First-principles data

Calculations on the transition state of the gas-phase protolysis Ti(NH2)2CpCl + NH3 → Ti(NH2)3Cp + HCl (reaction path with spin multiplicity 1) with ωB97X-D3(BJ) yield a H···Cl separation in the nascent bond of 1.28 angstrom and a MBO of the forming H–Cl bond of 0.98.

With PBEsol, we obtain for HfO<sub>2</sub> (Pca2₁) doped with Sn at 6.25% of the cation sublattice (biaxially strained (+2%) (001) film, single Hf<sub>30</sub>Sn<sub>2</sub>O<sub>64</sub> SQS, coherent polarization reversal, O-crossing path through Pbcm (cation planes traversed)) (remark: not checked against measurements) a polarization reversal barrier of 174.7 meV per formula unit, an energy difference between the reversed and initial states at fixed dopant positions of 0.3 meV per formula unit and a c-axis spontaneous polarization, half the polarization change on switching of 73.4 μC cm⁻².

Calculations on the splitting of surface-bound Al(N(CH<sub>3</sub>)<sub>2</sub>) into Al and N(CH<sub>3</sub>)<sub>2</sub> adsorbates on a NiAl(100) slab terminated by a layer of aluminum with harmonic transition-state theory on optB88-vdW//rev-vdW-DF2 (remark: the same calculation in rev-vdW-DF2 missed its lab check on barriers) yield a decadic logarithm of the forward rate coefficient in s⁻¹ at 200 °C of 5.6, a decadic logarithm of the forward rate coefficient in s⁻¹ at 300 °C of 7.0, a decadic logarithm of the forward rate coefficient in s⁻¹ at 400 °C of 7.9 and a log10 of the reverse rate constant in s⁻¹ at 300 °C, per site at unit coverages of 2.9.

Calculations on near-interfacial oxygen vacancy in the Al<sub>2</sub>O<sub>3</sub>/In<sub>0.5</sub>Ga<sub>0.5</sub>As(110) system (0.8 Å into the amorphous Al2O3 from interface 2, the lower (110) face of In0.5Ga0.5As against Al2O3, at a site bonded to 2 Al + 1 Ga) with HSE06 (remark: one site in one model; this method missed its lab check) yield a Fermi contact coupling of 27Al at the atom carrying the most spin, charge state -1 of 703.1 MHz.

With r²SCAN on r²SCAN+rVV10 geometries, we obtain for intact adsorbed HfCl4 on hydroxylated (0001) slab of hexagonal La<sub>2</sub>O<sub>3</sub> (OH coverage: 10.0 nm⁻²) (at a coverage of 0.83/nm²) (remark: one of several forms of this termination; the surface is metastable, as it has a lower form; a bond of the surface opens) a ΔE<sub>vac</sub> (adsorbate-covered minus adsorbate-free surface) of 2.07 eV.

Calculations on nickel substituted for copper at the (112)[1-10] symmetrical tilt grain boundary in theta-CuAl<sub>2</sub> (1 solute atom per 0.83 nm²) with r2SCAN (remark: not checked against measurements; the fracture surfaces are metastable) yield a change in Griffith work of interfacial separation per solute atom (Rice-Wang, negative if embrittling), solute at the energetically preferred site on either fracture surface of 0.42 eV, a work of separation with solute minus that without, per area (solute at the most stable site of either fracture surface) of 0.08 J m-2 and a ΔE<sub>seg</sub>,surf vs substitutional site in bulk CuAl<sub>2</sub>, most stable site on either fracture surface, negative if bound of 0.13 eV.

With DD-r²SCAN, we obtain for Tc on Al's site in alpha-Al2O3 in R-3c (in its lowest form at each charge) (remark: the supercell may bias an open shell's anisotropy; not checked against measurements) a change in formation energy per unit tensile biaxial strain in the (001) plane for charge state -1 with the Fermi level at the valence band maximum of -343 meV/% and a formation energy change per unit tensile strain under [100] uniaxial stress, q = -1, E<sub>F</sub> at the valence band maximum of -121 meV/%.

Calculations on polar orthorhombic (Pca21) Hf<sub>0.5</sub>Zr<sub>0.5</sub>O<sub>2</sub> with Ba on 6.25% of the cation sites and compensating vacancies on 3.12% of the O sites (one Hf<sub>15</sub>Zr<sub>15</sub>Ba<sub>2</sub>O<sub>62</sub> quasi-random supercell as a single-domain (111) film, equibiaxial strain of 0%, Voigt axes set with 1 on the long axis and 3 on the polarization vector counted from the fluorite structure) with PBEsol (remark: not checked against measurements) yield an elastic stiffness coefficient c11 (Voigt notation) of 336 GPa, an elastic stiffness coefficient c22 (Voigt notation) of 314 GPa, an elastic stiffness coefficient c33 (Voigt notation) of 325 GPa, an elastic stiffness coefficient c23 (Voigt notation) of 104 GPa, an elastic stiffness coefficient c13 (Voigt notation) of 103 GPa and an elastic stiffness coefficient c12 (Voigt notation) of 125 GPa.

With r2SCAN, we obtain for As-site Te at a perfect (undissociated) screw dislocation in GaAs in F-43m (Burgers vector 1/2⟨110⟩, line along ⟨110⟩, core structure: glide set, reconstructed with a double period, one defect per 16.0 Å of line) (remark: not checked against measurements) a charge transition level ε(+1/0) at the dislocation core, relative to the bulk VBM of 0.53 eV and a charge transition level ε(0/-1) at the dislocation core, relative to the bulk VBM of 0.68 eV.

With HSE06, we obtain for O interstitial in amorphous InGaZnO<sub>4</sub> (cooling rate 270 K/ps) (at a site where it rests at charge 0 as a peroxide ion, with O bonded to Zn at 2.01 Å, Zn at 2.05 Å, In at 2.34 Å, and O bonded to Zn at 2.06 Å, Ga at 2.14 Å) (remark: a learned potential made the glass; not checked against measurements, and a related check on crystals missed; one site in one model; includes a lasting rearrangement of the glass) a (0/2−) defect level above the top of the valence band of 1.39 eV.

With r2SCAN, we obtain for scandium on the hafnium site (ScHf) in HfB<sub>2</sub> in P6/mmm (chemical potentials bounded by the elemental phases or spontaneous vacancy formation, competing compounds not considered) (remark: not checked against measurements; may not be converged with the cell's size) a dissolution energy of Sc from bulk Sc (Hf-rich) of -0.11 eV and a dissolution energy of Sc from bulk Sc (B-rich) of -3.32 eV.

Calculations on an O atom (bonded to 2 Ga and 2 Zn; 2.53 Å from the defect) at an O vacancy (charge +2; the missing O was bonded to 1 Ga and 2 Zn; nearest metals Zn at 1.8 Å, Ga at 2.4 Å, Zn at 2.5 Å, Zn at 2.7 Å and Ga at 2.8 Å) in amorphous indium gallium zinc oxide with an atomic ratio of In:Ga:Zn = 1:3:6 with r2SCAN (remark: not checked against measurements; a learned potential made the glass; includes a lasting rearrangement of the glass; without the cell's charged background, about 0.2 eV higher per unit of positive charge; with the core hole its sign may differ) yield an initial-state O 1s binding energy relative to the average for oxygen in the defect-free film of 0.86 eV and an initial-state O 1s core-level binding energy shift relative to the same atom in the defect-free structure of 0.31 eV.